First-principles data

* zinc-blende GaAs, substitutional Pt impurity at the Ga site, in its lowest form at each charge: DD-r2SCAN (remark: the spin is unsure) relaxation volume (charge -1, Fermi level at the valence band top) -0.2 Å³, relaxation volume (charge -1, Fermi level at the conduction band bottom) -18.3 Å³, slope of the formation energy with tensile biaxial strain in the (001) plane (charge -1, Fermi level at the valence band top, minimum over orientations) -39 meV/%, slope of the formation energy with tensile biaxial strain in the (001) plane (charge -1, Fermi level at the valence band top, maximum over orientations) 21 meV/%, slope of the formation energy with tensile strain under uniaxial stress along [110] (charge -1, Fermi level at the valence band top, minimum over orientations) -58 meV/%, slope of the formation energy with tensile strain under uniaxial stress along [110] (charge -1, Fermi level at the valence band top, maximum over orientations) 20 meV/%